| Formula | Case | Functional | Result |
|---|---|---|---|
| metathesis reaction Pt(CH3)F5 + Al(CH3)3 → Pt(CH3)2F4 + Al(CH3)2F in the gas phase | - | ωB97X-D3(BJ) | Al-C distance (reacting bond in the second reactant) 1.96 Å; Al-C Mayer bond order (reacting bond in the second reactant) 1.05; Hirshfeld charge on the Al in the second reactant 0.59 e |
| an intermediate of the gas-phase ligand exchange Pt(CH3)3Cp + AlCl3 → Pt(CH3)3Cl + AlCpCl2 | singlet, with both the old and the new bonds | ωB97X-D3(BJ) | Al-C distance (bond that the reaction forms) 2.00 Å; Al-C Mayer bond order (bond that the reaction forms) 1.07 |